DFT results

MACE-MPA-0+D3(BJ) (machine-learned potential) run on Li14Mn2O9 (space group P-3), +1% biaxial strain in the (0001) plane finished: volume = 9.5 Å³ per atom